Simulation summary

MnGe2 [I4/mcm]; r2SCAN meta-GGA; electronic DOS in a window of about ±0.2 eV centered on the Fermi energy 0.428 states/eV per atom; degree of spin polarisation around E$_F$ -16.25 %; largest local magnetic moment (spin contribution) 2.513 μB
tetragonal Hf$_2$TiSi$_2$ [P4/mbm, no. 127]; HSE06 hybrid DFT; electronic DOS in a window of about ±0.2 eV centered on the Fermi energy 0.526 states/eV per atom
cubic ZrRuSb(110) slab [F-43m, no. 216], 6.6 Å film; TM; electronic DOS in a window of about ±0.2 eV centered on the Fermi energy 1.150 states/eV per atom
tetragonal Ca$_2$ScPd$_3$(101) slab [P4/mmm, no. 123], 9.6 Å film; HSE06 hybrid DFT; electronic DOS in a window of about ±0.2 eV centered on the Fermi energy 0.453 states/eV per atom